{"compound": "TaN(001)/a-Al2O3/TaN(001) MIM structure", "system": "model's 5 Ta atoms bonded to five N, one O and one Ta in the electrode in a stack", "method": "PBEsol on r²SCAN geometries", "remark": "atoms' shifts narrowly missed their lab check; one small model of the interface; the stack has a lower, rebuilt form", "average initial-state Ta 4f core-electron binding energy shift (ΔCEBE) from the mean line in the electrode interior [eV]": -0.06, "lowest Ta 4f binding energy shift in the initial-state approximation, relative to the average binding energy in the electrode interior [eV]": -0.15, "Ta 4f ΔBE (initial state, max) vs. the electrode-interior average [eV]": -0.03}